* Sc2Ni2Sn (Cmmm): HSE06 formation energy -0.64 eV per atom
* MoNb4CN4 (P3m1): r²SCAN formation energy -0.97 eV per atom
* Na4ZnAs2 (R-3m): PBEsol formation energy -0.38 eV per atom
* Ti2ZnSn (P4/mmm): HSE06 formation energy -0.17 eV per atom
* YZnGa (P6_3mc): MS2 formation energy -0.65 eV per atom
* La2Y2PSbBi2 (P2/m): optB88-vdW (remark: doubtful: it includes the strain energy of another functional's geometry) formation energy -1.21 eV per atom
* MgScCu2Ag2 (Imm2): r2SCAN-L formation energy -0.10 eV per atom
* NaAlSe2O8 (C2/m): r²SCAN formation energy -1.46 eV per atom
* YNi4Ga (Cmmm): MS1 formation energy -0.48 eV per atom
* CsKNa2Te2 (P-3m1): TM formation energy -1.04 eV per atom
* ScAgS2 (P-42_1m): r²SCAN formation energy -1.41 eV per atom
* VHfCN (P4/nmm): BEEF-vdW formation energy -1.05 eV per atom